Computed values

crystal & case & method & remark & vacancy formation energy (relative to N2 at 0 K, uncorrected) [eV] \\
\hline
a shorted capacitor of wurtzite Al0.67Sc0.33N (0001) between Al(111) electrodes & 8 cation planes thick, ordered alloy with zigzag chains of the rarer cation, fcc Al strained to fit the film, abrupt single-domain model, polarized from bottom to top, with one N vacancy in the outermost layer at the bottom interface, one per 55 Å², neutral cell & PBEsol on r2SCAN+rVV10 geometries & not checked against measurements; an electrode reconstructed & 3.18 \\